Computed values

the gas-phase ion-pair formation e⁻ + AlMe3(CO) → AlMe3⁻ + CO⁺ + e⁻ was studied in CCSD(T)//ωB97X-D3(BJ) (remark: not checked against measurements), where its thermochemical threshold energy at 0 K equals 14.31 eV.
the gas-phase dissociative ionization e⁻ + IrCp(CO)(NCMe) → IrCp(CO) + MeCN⁺ + 2 e⁻ (NCMe: acetonitrile) was studied in ωB97M-V//ωB97X-D3(BJ) (remark: not checked against measurements; a ground state's spin is unsure), where its thermochemical threshold energy at 0 K equals 13.44 eV.
Within r2SCAN-D4//ωB97X-D3(BJ), the reaction FeCl(CO)4(g) + e⁻ → FeCl(CO)3(g) + CO⁺(g) + 2e⁻ (remark: not checked against measurements; a ground state's spin is unsure) is found to have a thermochemical threshold energy at 0 K of 15.13 eV.
the gas-phase dissociative electron attachment e⁻ + triaz → (CH3)2CHNNN⁻ + iPr (parent molecule: the neutral radical of the 1,3-diisopropyltriazenido ligand) was studied in ωB97M-V//ωB97X-D3(BJ) (remark: not checked against measurements), where its thermochemical threshold energy at 0 K equals 0.61 eV.
the gas-phase ion-pair formation e⁻ + SiH2(NCMe) → SiH2⁻ + MeCN⁺ + e⁻ (NCMe: acetonitrile) was studied in r2SCAN-D4//ωB97X-D3(BJ) (remark: not checked against measurements), where its thermochemical threshold energy at 0 K equals 11.45 eV.
Within B2GP-PLYP-D3(BJ)//ωB97X-D3(BJ), the gas-phase dissociative electron attachment e⁻ + SiH3(NEt2) → SiH2(NEt2)⁻ + H (remark: not checked against measurements) is found to have a thermochemical threshold energy at 0 K of 2.70 eV.
OH⁻ formation from gaseous AlH2(OH) by electron-induced ion-pair dissociation, leaving AlH2⁺ was studied in CCSD(T)//ωB97X-D3(BJ) (remark: not checked against measurements), where its thermochemical threshold energy at 0 K equals 10.90 eV.
Within PBE0-D3(BJ)//ωB97X-D3(BJ), the reaction GaBr3(CO)(g) + e⁻ → GaBr2(CO)⁺(g) + Br(g) + 2e⁻ (remark: not checked against measurements) is found to have a thermochemical threshold energy at 0 K of 10.89 eV.
Within PBE0-D3(BJ)//ωB97X-D3(BJ), the gas-phase dissociative electron attachment e⁻ + SiCpCl3 → SiCpCl2⁻ + Cl (remark: not checked against measurements) is found to have a thermochemical threshold energy at 0 K of 2.12 eV.
Within PBE0-D3(BJ)//ωB97X-D3(BJ), the gas-phase dissociative ionization e⁻ + SiFCl2 → SiCl2 + F⁺ + 2 e⁻ (remark: not checked against measurements) is found to have a thermochemical threshold energy at 0 K of 22.06 eV.
Within PBE0-D3(BJ)//ωB97X-D3(BJ), the reaction SnCl2I2(g) + e⁻ → SnClI2⁺(g) + Cl(g) + 2e⁻ (remark: not checked against measurements) is found to have a thermochemical threshold energy at 0 K of 11.35 eV.
the gas-phase dissociative electron attachment e⁻ + C2F5CH=CH2 → C2F5⁻ + C2H3 (parent molecule: 3,3,4,4,4-pentafluoro-1-butene) was studied in ωB97M-V//ωB97X-D3(BJ) (remark: not checked against measurements), where its thermochemical threshold energy at 0 K equals 2.63 eV.